First-principles data

compound & symmetry & system & experiment & functional & remark & result \\
\hline
MgGeZn2O4 & P3m1 & on the lattice of MgCdZn2O4 & - & PBE & - & lowest zone-centre optic mode frequency (negative when imaginary) 16.34 1/cm \\
Re$_2$Hf & P6$_3$/mmc, No. 194 & +1.5% biaxial strain in the (0001) plane, other dimensions held & - & SevenNet-l3i5 (machine-learned potential) & without LO-TO splitting & maximum zone-center phonon frequency (no LO-TO splitting) 248 1/cm \\
CuCo$_5$ & P$\bar{3}$m1, No. 164 & - & - & RPBE & - & electronic DOS in a window of about ±0.2 eV centered on the Fermi energy 1.033 states/eV per atom; spin polarization P close to the Fermi level -69.33 %; largest atomic spin magnetic moment 1.735 μ_B \\
cubic hafnium oxide & Fm$\bar{3}$m, No. 225 & - & HfO2 (phase not stated): smallest direct gap 5.9 eV & HSE06@PBE & - & calculated smallest valence-to-conduction band gap at the same k-point 5.625 eV \\
DyY & P-6m2 & - & - & PET-OMat-S (machine-learned potential) & - & atomic volume 32.4 Å3/atom \\
GeSi2O6 & C2 & +3.6% biaxial strain in the (010) plane, other dimensions held & - & PBE & - & mean nearest-neighbor separation 1.658 Å; minimum distance from Si to its nearest neighbors 1.639 Å; longest center-to-vertex distance in the Si coordination polyhedron 1.650 Å \\
NbMo & Cmmm & at 16 GPa & - & r2SCAN & - & electronic DOS in a window of about ±0.2 eV centered on the Fermi energy 0.546 states/eV per atom; average electron speed at the Fermi level 8.567 10⁵ m/s \\
Nb$_4$S$_5$Se$_3$ & P3m1, No. 156 & +3% biaxial strain in the (0001) plane & - & GFN1-xTB (tight binding) & - & atomic volume 17.3 Å3/atom \\
AlGa$_2$InP$_4$ & Pm, No. 6 & +2% uniaxial strain along [001] & - & LDA & - & hole eff. mass (directional harmonic avg.) 0.230 m_0 \\
Ga$_2$SeS & - & 2D form & - & MACE-MPA-0 (machine-learned potential) & without LO-TO splitting & maximum zone-center phonon frequency (no LO-TO splitting) 301 1/cm \\
MoVGeSi$_3$ & Amm2, No. 38 & - & - & PBEsol & - & atomic volume 13.4 Å3/atom \\
AlGa$_3$Sc$_3$N$_7$ & Cm, No. 8 & - & - & PET-MAD-S 1.6 (machine-learned potential) & - & G$_{VRH}$ 133.4 GPa; E$_{VRH}$ 332.3 GPa; Poisson's ratio (Voigt–Reuss–Hill average) 0.246; longitudinal wave speed c$_L$ in a polycrystal 8.489 km s⁻¹; isotropic aggregate V$_S$ 4.928 km s⁻¹; Debye temperature Θ$_D$ from the average sound velocity 752.4 K \\
Zr$_2$SrBaO$_6$ & Imm2, No. 44 & -3% biaxial strain in the (010) plane, other dimensions held & - & rigid-ion Morse (force field) & - & strain energy 40.41 meV atom⁻¹; mean in-plane stress σ$_∥$ (positive = tensile) -16.22 GPa \\
NbTaLi$_2$O$_6$ & R$\bar{3}$, No. 148 & - & - & PBEsol & - & CBM effective mass 0.61 m_0 \\
CsPbBr2I & P4/mmm & +1.6% biaxial strain in the (100) plane & - & GW (G₀W₀@PBE) & - & calculated smallest valence-to-conduction band gap at the same k-point 2.142 eV \\
Pd4SiGe3 & I4mm & -1.6% uniaxial strain along [100] & - & PBE & - & lattice constant c 10.43 Å; ρ$_{calc}$ 8.932 g/cm^3; mean nearest-neighbor separation 2.563 Å; minimum distance from Pd to its nearest neighbors 2.504 Å; longest center-to-vertex distance in the Pd coordination polyhedron 3.034 Å; avg. transverse strain ε$_T$ 0.368 % \\
GaAl$_3$Sb$_2$As$_2$ & Cmm2, No. 35 & +2.4% biaxial strain in the (001) plane & - & LDA & - & atomic volume 25.8 Å3/atom \\
cubic cesium lead bromide & - & +2% uniaxial strain along [110], other dimensions held & - & HSE06@PBE & - & calculated smallest valence-to-conduction band gap at the same k-point 2.031 eV \\
NbVS$_4$ & I$\bar{4}$m2, No. 119 & - & - & PET-OMat-S (machine-learned potential) & - & ΔE relative to Cmmm 101.2 meV atom⁻¹ \\
Al$_3$P$_2$As & P3m1, No. 156 & +1% uniaxial strain along [0001], other dimensions held & - & HSE06@PBE & - & calculated smallest valence-to-conduction band gap at the same k-point 2.578 eV \\
ReNbS$_2$Te$_2$ & P$\bar{6}$m2, No. 187 & - & - & PBE+D3(BJ) & - & atomic volume 21.1 Å3/atom \\
γ-Si3N4 & Fd-3m & - & - & r2SCAN & doubtful: it includes the strain energy of another functional's geometry & ΔE relative to I$\bar{4}$3d 71.83 meV atom⁻¹ \\
SiSn & F$\bar{4}$3m, No. 216 & - & - & WC & - & formation energy from the elements 0.14 eV/atom \\
PdPtRb$_4$F$_{12}$ & R$\bar{3}$m, No. 166 & at 6 GPa & - & PBE & - & a-axis lattice constant 5.793 Å; lattice constant c 28.38 Å; ρ$_{calc}$ 5.262 g/cm^3; mean nearest-neighbor separation 2.157 Å; minimum distance from F to its nearest neighbors 1.932 Å; longest center-to-vertex distance in the F coordination polyhedron 1.962 Å \\